DFT results

crystal, space group, case, theory, mean density of states in a window of roughly ±0.2 eV centred on E_F [states/eV per atom]
TaAl, "Cmmm, No. 65", "(0 1 0) surface, slab thickness = 19.0 Å", PBE, 0.545
TaW3Mo, "Fmm2, No. 42", "(0 1 0) surface, slab thickness = 9.0 Å", r²SCAN, 0.690